At the harmonic transition-state theory on RPBE//rev-vdW-DF2 level, CHCHCHCC* → CHCHCH* + C2* on Si-terminated PtSi(011) (lattice parameters b < a < c) shows a log₁₀(k_−1/s⁻¹), reverse step, per site with θ = 1 for each reacting adsorbate, T = 300 °C of 2.9.
At the r²SCAN ΔSCF on r²SCAN+rVV10 geometries level, an O atom (in C6H17HfN2O; bonded to H and Hf, and to Hf of the surface) of the adsorbed product of the step O-Hf(NEtMe)3* + H2O → O-Hf(NEtMe)2(OH)* + HNEtMe (earlier: Hf(NEtMe)4 binds at O-H and loses NEtMe as HNEtMe) on monoclinic HfO2(-111) hydroxylated to 2.3 bridged and 2.3 terminal OH groups/nm² (adsorbed at an areal density of 0.76/nm²) (remark: its lab check passed, but had no case like this; the product may have lower forms) shows an O 1s binding energy (referenced to the vacuum level of the adsorbate-free surface, calibrated to one measured line) of 537.32 eV, a XPS chemical shift of O 1s from the substrate component of 2.11 eV, an initial-state O 1s chemical shift referenced to the substrate signal of 1.03 eV and a final-state component of the O 1s CLS (referenced to the substrate line) of 1.08 eV.
At the ωB97M-V//ωB97X-D3(BJ) level, the AsBr + Br⁻ channel of DEA to gaseous AsBr2 (remark: not checked against measurements) shows a thermochemical threshold at 0 K of -0.71 eV.
According to rev-vdW-DF2 on r²SCAN+rVV10 geometries, one Zr atom on free-standing graphene with a six-atom hole (one ring) whose 6 rim atoms each carry one F (remark: not checked against measurements; a trap on the path costs more to leave) has a barrier to cross the sheet from its landing position of 0.29 eV.
According to DFT-r2SCAN, an O atom (bonded to 3 Ga; 2.96 Å from the defect) at an O vacancy holding two H (charge +2; as one H on metal and a hydroxyl; the missing O was bonded to 3 Ga; nearest metals Ga at 1.8 Å, Ga at 1.9 Å, Ga at 2.2 Å, Ga at 3.4 Å and Ga at 3.7 Å) in gallium zinc oxide (amorphous, 5 Ga per 1 Zn) (remark: such values missed their lab check; a learned potential made the glass) has a ¹⁷O C_Q of 4.12 MHz and a ηQ of 0.24.
According to DFT-HSE06, an N dangling bond (backed by three Ga) near the interface of Al2O3 on GaN(0001) (1.1 Å into the GaN from interface 2, the N face, (000-1), of GaN against Al2O3, total charge +1, reaction: among the atoms of N-H + H on an anion, a step that breaks N-H and O-H and forms N-H, Al-O and O-H) (remark: one path at one site in one model; a more direct path may be much lower; not checked against measurements) has an E_saddle w.r.t. isolated dangling bond (q = 0) + H2(g) + hole at the GaN VB edge of -3.05 eV.
At the HSE06 + Boltzmann transport with a constant mean free path level, HfPdGa in P-62c (r2SCAN structure) (remark: the same calculation in r2SCAN missed its lab check; so anisotropic that a polycrystal's value can lie far from the mean) shows a nH(295 K) from the magnitude of the mean Hall coefficient of 0.418 ×10²² cm⁻³ and a μH(295 K) per nm of mean free path of 3.30 cm²/(V s).
According to r²SCAN on r²SCAN+rVV10 geometries, a surface O atom (bonded to H and Si, and to Al of the adsorbate; 0.1 Å below the adsorbate-free surface's top heavy atom) beside the adsorbed product of the step O-AlMe(OiPr)* + H → O-AlMe(OCMe2)* + H2 (earlier: AlMe2(OiPr) monomer binds at O-H and loses Me as CH4) on α-cristobalite SiO2(101) with 4.9 single silanols per nm² (coverage 0.61 per nm²) (remark: the product may have lower forms) has a net Bader charge of the oxygen atom in the ground state of -1.52 e and an atoms-in-molecules (AIM) charge on O with the core vacancy present and its charge counted of -0.93 e.
According to PBEsol + Boltzmann transport with a constant mean free path, LuOs2Si2 in I4/mmm, #139 (r²SCAN geometry) (remark: the same calculation in r2SCAN missed its lab check) has a nH(295 K) from the magnitude of the mean Hall coefficient of 3.39 ×10²² cm⁻³ and a μH(295 K) per nm of mean free path of 1.58 cm²/(V s).
At the DFT-PBEsol level, diffusion of the Si vacancy along the coincidence interface of B20 CoSi(001) with TiN(001) (4:9 coincidence cell, rotation angle 0°, TiN strained by -2.4% and -2.4%) (remark: the same calculation in r2SCAN missed its lab check; an idealized interface; not relaxed in its magnetic state; the interface was relaxed in a higher electronic state) shows an E_seg relative to the same defect in bulk CoSi (negative = bound) of -1.44 eV.
According to PBE0-D3(BJ)//ωB97X-D3(BJ), the gas-phase reaction e + GeH2I → GeHI + H⁺ + 2e (remark: not checked against measurements) has a thermochemical threshold at 0 K of 15.58 eV.
At the DFT-r2SCAN level, an O atom (bonded to 1 Ga and 2 Zn at 1.86 to 1.90 Å) in a-InGaZnO4 (cooling rate 3 K/ps) (quenched sample no. 4, free of defects) (remark: such values missed their lab check; a learned potential made the glass) shows a ¹⁷O C_Q of 4.04 MHz and a ηQ of 0.58.
At the DFT-r2SCAN level, the 36 Zn atoms in indium zinc oxide (amorphous, 1 In per 1 Zn) (quenched sample no. 1, free of defects) (remark: not checked against measurements; a learned potential made the glass) shows an atom-to-atom spread (1σ) of the initial-state Zn 1s shift of 0.19 eV, a most negative Zn 1s core-level binding-energy shift from the average (initial-state approximation) of -0.39 eV and a maximum initial-state Zn 1s CLS (site BE minus the atoms' mean BE) of 0.38 eV.
According to ωB97M-V//ωB97X-D3(BJ), GaHCl⁻(g) → GaH(g) + Cl⁻(g) (remark: not checked against measurements) has a dissociation energy at 0 K of 1.28 eV.
At the optB88-vdW//rev-vdW-DF2 level, H2O adsorbed on the Al-terminated θ-CuAl2(001) surface (remark: the same calculation in rev-vdW-DF2 missed its lab check on binding energies) shows a harmonic free energy of adsorption at 10 Pa and 200 °C of 0.51 eV, a harmonic free energy of adsorption at 10 Pa and 300 °C of 0.74 eV and a harmonic free energy of adsorption at 10 Pa and 400 °C of 0.95 eV.
At the r²SCAN on r²SCAN+rVV10 geometries level, a surface Ir atom (bonded to O and 9 Ir, and to Si of the adsorbate; 1.2 Å below the adsorbate-free surface's top heavy atom) beside intact adsorbed SiHCl3 on Ir(111) slab with a p(2×2) array of O adatoms in threefold fcc positions (¼ monolayer) (adsorbed at an areal density of 0.98/nm²) (remark: partly dissociated, with a bond stretched by over 18%; at best metastable, as a reacted form is lower) shows a net Bader charge of the iridium atom in the ground state of -0.09 e and an atoms-in-molecules (AIM) charge on Ir with the core vacancy present and its charge counted of -0.23 e.
At the rev-vdW-DF2 level, the reaction 3 IrF6(g) + 19/6 Si3H8(g) → Ir3Si5(s) + 9/2 SiF4(g) + 38/3 H2(g) (remark: this method missed its lab check, putting depositions too far uphill) shows an electronic energy change of the reaction, ΔE of -47.46 eV, a thermodynamic driving force as ΔG of reaction at 200 °C, each gas at 1 bar of -52.84 eV, a thermodynamic driving force as ΔG of reaction at 300 °C, each gas at 1 bar of -53.86 eV and a thermodynamic driving force as ΔG of reaction at 400 °C, each gas at 1 bar of -54.89 eV.
At the r²SCAN+rVV10 level, monoclinic ZrO2 (P21/c) alloyed with Ge at 12.5% of the metal sites (σ = 0, single SQS configuration, Zr28Ge4O64) (remark: not checked against measurements; the monoclinic phase is strongly distorted) shows a Hill average of the bulk modulus, KH of 178 GPa and a Hill shear modulus, GH of 76 GPa.
According to HISS, a near-interface V_O at the 4H-SiC(0001)/Al2O3 interface (5.3 Å into the amorphous Al2O3 from interface 2, the C face, (000-1), of 4H-SiC against Al2O3, at a site bonded to 3 Al, Fermi level at the VBM of 4H-SiC, against O2 molecules) (remark: one site in one model; a lower structure may be missing; not checked against measurements) has a formation energy of the defect with charge q = +2 of 1.86 eV.
According to rev-vdW-DF2, c-[CH(SiH2)CHCHCHCH] adsorbed on Mo3Si(110) with Si termination (remark: this method missed its lab check) has a formation energy w.r.t. SiH4(g) + CH4(g) + H2(g) of 4.22 eV.
According to DFT-PBEsol, CaZn5 in P6/mmm, #191 (r²SCAN geometry) has a vF (Fermi-surface average) of 9.17 ×10⁵ m/s.
According to CCSD(T)//ωB97X-D3(BJ), vapor-phase TaF(NH2) splitting into neutral TaF and NH2 fragments (remark: not checked against measurements; a ground state's spin is unsure; spin-contaminated) has a bond strength (BDE, 0 K) of 4.42 eV.
At the r²SCAN+rVV10 on rescaled rev-vdW-DF2 geometries level, B in place of one Mo atom 1.2 Å below the Si-terminated hexagonal MoSi2(10-11) surface (B relaxes off the site) (remark: the same calculation in rev-vdW-DF2 missed its lab check on pure metals; a host atom moved far off its site; metastable, as the impurity lies lower away from the site) shows an E_subst for B replacing Mo, with μ(B) = E(BH3, gas) − (3/2)E(H2, gas) and μ(Mo) = E(solid Mo) per atom of 1.92 eV.
According to r²SCAN+rVV10, tetragonal (P42/nmc) ZrO2:In with In at a cation-site fraction of 6.25% and compensating V_O at an O-site fraction of 1.56% (epitaxially strained to the (111) plane of the polar phase at -2% biaxial strain, in its own lowest-energy orientation, single Zr30In2O63 SQS) (remark: not checked against measurements) has a smallest of the three pseudocubic lattice parameters of 5.079 Å, a length of the middle pseudocubic axis of 5.084 Å and a longest cell edge in the pseudocubic setting of 5.204 Å.
At the DFT-r2SCAN level, interstitial Ta in diamond cubic Si in Fd-3m (in its lowest form at each charge) shows a relaxation volume at charge +2, Fermi level at the top of the valence band of 11.2 Å³, a charge-state +2 relaxation volume, Fermi level pinned to the conduction band edge of 5.6 Å³, a slope of defect formation energy vs. (001) biaxial tensile strain, charge state +2, Fermi level at VBM of -86 meV/% and a strain derivative of the defect formation energy under uniaxial tension along [110], charge state +2, Fermi level at the VBM of -40 meV/%.
At the HSE06 (relaxed in HSE06) level, one F atom replacing one O atom in amorphous In-Ga-Zn oxide (In:Ga:Zn atomic ratio 2:1:3) (O position with first-shell Zn at 1.94, 1.97 Å and In at 2.12, 2.27 Å in the undefected host, EF at the CB minimum, (1/2)F2 and (1/2)O2 as energy references) (remark: a learned potential made the glass; not checked against measurements; one site in one model) shows a formation energy at charge +1 of -0.86 eV.
According to HSE06-D3(BJ) on r²SCAN+rVV10 geometries, a bilayer of α-In2Se3-type Ga2S3 (fourfold side down) midway between AbBcA BcCaB and AbBcA CaAbC stacking (sites lettered from the bottom, anions in capitals) (remark: not checked against measurements; sensitive to the layer spacing, which this method didn't relax) has an energy relative to AbBcA BcCaB stacking of 22.46 meV per unit cell.
According to optB88-vdW//rev-vdW-DF2, the reaction Ru(acac)* + H* → Ru* + Hacac* on Ru/Si-terminated CsCl-type RuSi(110) (Hacac: acetylacetone (enol), acac: acetylacetonate) (remark: this method puts whole depositions too far uphill) has a reaction energy with each species adsorbed separately of 0.86 eV.
According to transition-state theory on optB88-vdW//r²SCAN+rVV10, the reaction C4H10O3P* + H2 → BuPO3H2 + H* at a full inhibitor layer of butylphosphonic acid (bound by BuPO3H2 → PC4H10O3* + ½ H2; 5.4 per nm²) on clean (111) facet of Cu (1.48 nm² slab cell, gas phase at 10 Pa) (remark: r2SCAN+rVV10 missed its lab check on layers' densities and losses; includes a rearrangement of the surface; other bonds change too; the saddle may be that of another motion; the top comes before the co-reactant splits) has a log10 of the net rate per site in s⁻¹ at 150 °C, for this reaction in the absence of competing ones of -10.3, a log10 of the net rate per site in s⁻¹ at 250 °C, for this reaction in the absence of competing ones of -7.5, a log10 of the net rate per site in s⁻¹ at 350 °C, for this reaction in the absence of competing ones of -5.8 and a log10 of the net rate per site in s⁻¹ at 450 °C, for this reaction in the absence of competing ones of -4.5.
At the r²SCAN+rVV10//rev-vdW-DF2 level, the reaction Ni(dmap)2* + H* → Ni(dmap)* + Hdmap* on Si-terminated NiSi2(111) (Hdmap: 1-dimethylamino-2-propanol, dmap: 1-dimethylamino-2-propoxide) (remark: the same calculation in rev-vdW-DF2 missed its lab check; the path may rise further; only an estimate, as no saddle converged) shows an activation energy relative to the separately adsorbed reactants of 1.56 eV.
According to r²SCAN-D4/SMD//B3LYP-D4, the aqueous cleavage of the Si-O bond of Si(OSi(OH)3)(OH)2-OSi(OH)3 (a cluster model of SiO2) by acid hydrolysis with H3O⁺ (plus 3 explicit H2O, etchant conc. 1 M, proceeding associatively) (remark: this method missed its lab check; probably too high, as the hydronium must stay beside the bond) has an activation free energy at 25 °C (largest rise from the reactants or any earlier minimum) of 75.3 kJ/mol and a log₁₀(k_TST/s⁻¹) per bond (25 °C, [etchant] = 1 M) of -0.4.
According to scalar-relativistic PBE0, an isolated system of one neutral palladium atom and one neutral tungsten atom (classical trajectories on the repulsive branch of the lowest potential curve found, at the stated c.m. energy) (remark: not checked against measurements) has a transport cross-section σtr at E = 100 eV of 4.90 Å², a transport cross-section σtr at E = 300 eV of 3.30 Å², a transport cross-section σtr at E = 1000 eV of 1.97 Å² and a transport cross-section σtr at E = 3000 eV of 1.12 Å².